Calculations on a C atom (bonded to H and 2 C) of intact adsorbed 2,2,6,6-tetramethyl-3,5-heptanedione (enol) on Ru(0001), with a quarter layer of O in hcp hollows (2×2) (coverage 0.57 per nm²) with RPBE ΔSCF on r²SCAN+rVV10 geometries (remark: not checked against measurements) yield a core-level C 1s binding-energy shift (relative to C bonded to H and 2 C in gaseous Hthd, after adding the adsorbate-free surface's work function) of -0.52 eV.

Calculations on self-trapped holes (a peroxide at charge +2) in amorphous InGaZnO4 (cooled at 270 K/ps) (n-type limit (EF at the CBM), versus the ideal film) with HSE06 (remark: a learned potential made the glass; not checked against measurements, and a related check on crystals missed) yield a standard deviation over sites at the top of the valence band of the formation energy (charge +2) of 0.38 eV.

With DD-r²SCAN, we obtain for the Si–Si complex (SiHf–SiHf) in Hf1 O4 Si1 [I4_1/amd] (lowest formation energy configuration for each q) (remark: not checked against measurements) a lowest principal value of the elastic dipole (positive if it expands the crystal) (charge 0) of -48.4 eV, a middle principal value of the elastic dipole (positive if it expands the crystal) (charge 0) of -12.4 eV and a highest principal value of the elastic dipole (positive if it expands the crystal) (charge 0) of 4.4 eV.

Calculations on the vapor-phase reaction CpNi(allyl) + SiCl4 ⟶ CpNiCl + SiCl3CH2CHCH2 with transition-state theory with Eckart tunneling on ωB97M-V//ωB97X-D3(BJ) (remark: not checked against measurements; needs a change of spin, so may be far slower; another path, which needs no crossing of spins, may set the rate) yield a log10 of the reaction probability per collision (100 °C, triplet path, high-pressure limit) of -20.7, a log10 of the reaction probability per collision (200 °C, triplet path, high-pressure limit) of -17.4, a log10 of the reaction probability per collision (300 °C, triplet path, high-pressure limit) of -15.2 and a log10 of the reaction probability per collision (400 °C, triplet path, high-pressure limit) of -13.7.

Calculations on an O atom (neighbours Ga at 1.89 Å (which has 4 O), Ga at 1.92 Å (4 O), Ga at 1.97 Å (6 O), Zn at 2.07 Å (6 O)) in gallium zinc oxide (amorphous, 5 Ga per 1 Zn) (defect-free, melt-quenched sample 3) with HSE06 ΔSCF on r²SCAN geometries (remark: not checked against measurements; a learned potential made the glass) yield a core-level O 1s binding-energy shift (relative to its element's mean in the defect-free film) of 0.47 eV.

With r²SCAN, we obtain for one sulfur atom introduced into the amorphous MoN structure (average over structural realizations) (remark: not checked against measurements; a most stable site has a host atom moved to another place, and a lower one may have been missed; a cell of the glass isn't fully settled; a learned potential made the glass) a zero-point correction to the solution energy at the most stable site (from triplet S2 gas) of 0.03 eV.

Calculations on an ordered monolayer of the phosphonic acid C6H7O3P (R-PO(OH)2 → RPO3H* + H*, R = phenyl, H* on a surface anion) on bare SnO2(110) in the rutile structure (2.33 molecules/nm², 1 per cell) with rev-vdW-DF2 (remark: this kind of calculation missed its lab check; sensitive to the slab's thickness; such changes were mostly too negative; protons moved, so the layer isn't quite the equation's product) yield a change in work function on coating (the step in the vacuum level, with no band bending) of -1.41 eV.

Calculations on a Zn atom (bonded to 5 O; 2.65 Å from the defect) at an O vacancy with one H 2.2 Å away (charge -1; as H on metal; the missing O was bonded to 1 Ga and 3 Zn; the metals nearest to the vacant site are Ga at 1.5 Å, Zn at 1.7 Å, Zn at 1.8 Å, Zn at 2.0 Å and Ga at 3.3 Å) in gallium zinc oxide (amorphous, 1 Ga per 1 Zn) with LAK on r²SCAN geometries (remark: such values missed their lab check; a learned potential made the glass; metals trap two of the electrons) yield a quadrupole coupling C_Q of ⁶⁷Zn of 15.2 MHz.

With HSE06, we obtain for the B–Sc complex (BAl–ScAl) in Al1 N1 (charge +1, spin 1/2, about Cs symmetry, nucleus: N with 4 Al at 1.87 to 1.90 Å, 2.91 Å from the atom with the most spin, mean of 2 alike) a principal ¹⁴N hyperfine value (smallest in size) of 1.06 MHz, a principal ¹⁴N hyperfine value (middle in size) of 1.06 MHz, a principal ¹⁴N hyperfine value (largest in size) of 8.33 MHz and a core-polarization part of the isotropic ¹⁴N hyperfine coupling of -2.26 MHz.

Calculations on the reaction Al(N(CH3)2)3* → Al(N(CH3)2)2* + N(CH3)2* on Al-terminated RuAl(100) precovered with 1.9 Me-amd per nm² (1.61 nm² cell, Me-amd: N,N'-dimethylacetamidinate) with harmonic transition-state theory on r²SCAN+rVV10//rev-vdW-DF2 (remark: the same calculation in rev-vdW-DF2 missed its lab check on clean surfaces' barriers; may be too fast, as any rise to the separated fragments isn't counted) yield a log10 of the forward rate constant in s⁻¹ (200 °C) of 2.9, a log10 of the forward rate constant in s⁻¹ (300 °C) of 4.7, a log10 of the forward rate constant in s⁻¹ (400 °C) of 6.0 and a log10 of the reaction probability per collision from the gas (300 °C, if the layer doesn't block it) of 0.0.

Calculations on CH2C* dissociation to CHC* + H* on N/Ir(111) with 3.9 N atoms/nm² (supercell area of 1.03 nm²) with r²SCAN+rVV10//rev-vdW-DF2 (remark: the same calculation in rev-vdW-DF2 missed its lab check on clean surfaces' barriers) yield an activation barrier from the adsorbed reactant of 1.74 eV, a reverse activation barrier from the separately adsorbed products of 0.96 eV and an energy of the transition state less that on the clean surface, both relative to the gas of 0.71 eV.

With r²SCAN, we obtain for interstitial H near the Si4O5N2/Si(001) interface (1.3 Å into the Si from interface 1, bonded to 1 N at charge +1, bonded to 1 Si at charge -1, Fermi level at the VBM of Si, against H2 molecules) (remark: one site in one model; its depth differs with its charge; not checked against measurements) a formation energy (charge +1) of 0.06 eV.